DFT results

With DD-PBE0 + transition-state theory with r²SCAN prefactors, we obtain for interstitial H in amorphous InGaZnO4 (168-atom sample no. 8) (remark: a learned potential made the glass; the activation energy is too high, to judge by measurements; corrected for the glass's own relaxation) a log10 of the defect's diffusivity in cm²/s (charge +1, at 100 °C) of -19.6, a log10 of the defect's diffusivity in cm²/s (charge +1, at 200 °C) of -15.8, a log10 of the defect's diffusivity in cm²/s (charge +1, at 300 °C) of -13.4 and a log10 of the defect's diffusivity in cm²/s (charge +1, at 400 °C) of -11.7.